Relaxed structures from a DFT study of the aqueous cleavage of the Si-O bond of Si(OSiH3)(OH)2-OSiH3 (a cluster model of SiO2) by HF2⁻; 4 further explicit waters

They can include metastable forms and fragments. Learned potentials proposed many of the starting structures.

The reactants' complex (2 F, 17 H, 8 O and 3 Si atoms, charge -1, singlet), relaxed in B3LYP-D4 in a continuum of water:
30
pbc="F F F"
O 0.276 1.01 -0.236
Si -0.69 0.576 1.013
O -2.008 -0.24 0.546
O 0.178 -0.301 2.079
Si 1.623 -0.63 2.792
O -1.22 1.938 1.725
Si -0.849 3.194 2.723
F -1.68 -2.108 -1.124
F 1.224 -1.197 -3.687
O -1.147 1.719 -2.48
O -1.073 -0.871 -3.253
O 1.935 -0.858 -1.074
O 0.562 -3.069 -0.215
H 0.928 0.321 -0.579
H -1.898 -0.995 -0.116
H 2.7 0.177 2.17
H 1.532 -0.309 4.236
H 1.92 -2.072 2.623
H 0.15 2.759 3.73
H -0.292 4.314 1.927
H -2.09 3.631 3.4
H -0.637 2.306 -3.059
H -0.581 1.582 -1.683
H 1.524 -1.679 -0.703
H -1.325 -1.378 -2.414
H -1.16 0.094 -3.024
H 1.794 -0.946 -2.042
H 0.477 -3.159 0.746
H 0.156 -1.058 -3.494
H -0.328 -2.749 -0.53

The products' complex (2 F, 17 H, 8 O and 3 Si atoms, charge -1, singlet), relaxed in B3LYP-D4 in a continuum of water:
30
pbc="F F F"
O 1.157 -0.068 2.099
Si 1.362 1.245 1.192
O -0.003 1.917 0.629
O 2.43 0.945 0.013
Si 3.132 1.469 -1.386
O 0.113 -1.52 -1.197
Si 1.561 -2.299 -1.143
F 2.028 2.374 2.137
F -1.869 -2.181 0.176
O -2.537 1.365 1.856
O -3.267 -0.08 -0.419
O -0.974 0.955 -1.594
O -1.228 -1.058 2.445
H 0.236 -0.47 2.231
H -0.376 1.586 -0.253
H 2.189 1.293 -2.514
H 3.489 2.902 -1.256
H 4.352 0.664 -1.612
H 1.442 -3.683 -1.675
H 2.502 -1.54 -1.998
H 2.099 -2.384 0.238
H -0.491 0.094 -1.601
H -2.935 0.936 1.065
H -1.68 1.704 1.524
H -4.127 -0.295 -0.809
H -2.819 -0.95 -0.215
H -1.88 0.694 -1.309
H -0.672 -1.836 -0.629
H -1.766 -0.235 2.397
H -1.468 -1.544 1.609

An intermediate (2 F, 17 H, 8 O and 3 Si atoms, charge -1, singlet), relaxed in B3LYP-D4 in a continuum of water:
30
pbc="F F F"
O -1.281 -0.807 0.197
Si 0.294 -0.462 0.717
O 1.497 0.061 -0.336
O 0.689 -0.791 2.299
Si 1.265 -2.077 3.144
O -0.156 1.173 1.07
Si -0.207 1.945 2.516
F 0.72 -2.14 0.268
F -0.89 -0.264 -3.512
O 1.046 1.49 -2.688
O 0.284 -2.54 -2.527
O -0.902 2.708 -1.105
O -2.271 0.586 -1.797
H -1.398 -1.733 -0.065
H 2.007 -0.67 -0.716
H 1.402 -1.64 4.555
H 0.33 -3.228 3.09
H 2.596 -2.504 2.646
H -0.702 3.32 2.246
H -1.141 1.299 3.473
H 1.13 2.054 3.152
H 1.275 1.025 -1.852
H 0.408 0.875 -3.114
H -0.177 2.494 -1.739
H -0.131 -1.703 -2.833
H 0.435 -2.422 -1.571
H -0.619 2.241 -0.282
H -1.876 1.495 -1.59
H -1.637 0.173 -2.647
H -1.991 0.039 -0.999

An intermediate (2 F, 17 H, 8 O and 3 Si atoms, charge -1, singlet), relaxed in B3LYP-D4 in a continuum of water:
30
pbc="F F F"
O -1.528 -0.687 0.082
Si 0.047 -0.535 0.672
O 1.314 -0.111 -0.349
O 0.358 -0.956 2.253
Si 0.686 -2.342 3.072
O -0.227 1.125 1.085
Si -0.278 1.823 2.568
F 0.319 -2.244 0.195
F -0.57 -0.32 -3.674
O 1.923 2.071 -1.895
O 0.131 -2.78 -2.536
O -0.593 2.867 -1.026
O -1.966 0.839 -2.12
H -1.736 -1.585 -0.217
H 1.725 -0.871 -0.787
H 0.805 -1.976 4.505
H -0.407 -3.335 2.925
H 1.964 -2.952 2.63
H -0.624 3.252 2.353
H -1.318 1.226 3.445
H 1.029 1.77 3.271
H 1.939 1.748 -2.809
H 1.731 1.272 -1.347
H 0.286 2.767 -1.455
H -0.104 -1.907 -2.91
H 0.2 -2.628 -1.573
H -0.497 2.305 -0.219
H -1.508 1.679 -1.832
H -1.178 0.208 -3.001
H -1.922 0.276 -1.304

An intermediate (2 F, 17 H, 8 O and 3 Si atoms, charge -1, singlet), relaxed in B3LYP-D4 in a continuum of water:
30
pbc="F F F"
O 0.218 -0.041 1.188
Si 1.054 0.843 0.061
O 0.264 1.974 -0.876
O 2.64 0.459 -0.253
Si 4.126 0.891 0.305
O 0.64 -0.399 -1.282
Si 1.761 -1.374 -2.057
F 1.478 2 1.243
F -1.646 -0.732 -1.747
O -1.295 -2.244 0.512
O -3.18 1.168 -0.676
O -3.162 -1.477 2.43
O -2.247 1.06 1.931
H -0.217 -0.881 0.902
H 0.227 2.849 -0.464
H 4.261 0.596 1.753
H 5.119 0.09 -0.45
H 4.385 2.333 0.073
H 2.7 -0.582 -2.879
H 2.487 -2.235 -1.101
H 0.945 -2.231 -2.952
H -4.09 -1.537 2.158
H -1.594 -1.829 -0.324
H -2.015 -2.064 1.16
H -2.944 2.002 -1.109
H -2.61 0.486 -1.112
H -2.919 -0.523 2.311
H -0.454 -0.538 -1.533
H -1.324 0.761 1.772
H -2.607 1.175 1.018

An intermediate (2 F, 17 H, 8 O and 3 Si atoms, charge -1, singlet), relaxed in B3LYP-D4 in a continuum of water:
30
pbc="F F F"
O 0.253 0.968 -0.726
Si -0.653 -0.639 -1.022
O -1.882 0.16 -1.769
O -0.718 -0.906 0.632
Si -1.079 -2.282 1.483
O 0.728 -1.14 -1.798
Si 1.213 -2.55 -2.494
F -1.429 -2.144 -1.334
F -0.781 2.967 0.321
O -2.186 2.891 -1.858
O 1.816 1.101 3.018
O 2.59 0.68 0.449
O -0.817 1.328 2.376
H 2.893 -0.238 0.376
H -1.888 1.144 -1.835
H -0.215 -3.411 1.067
H -0.808 -1.961 2.905
H -2.505 -2.66 1.342
H 2.606 -2.342 -2.959
H 0.368 -2.9 -3.662
H 1.195 -3.671 -1.523
H 1.159 0.852 -0.302
H -1.686 3.344 -2.553
H -0.191 1.78 -0.28
H -1.674 3.054 -1.02
H 0.846 1.247 2.854
H 2.381 0.812 1.411
H 2.142 1.937 3.385
H -0.82 0.526 1.812
H -0.858 2.055 1.703
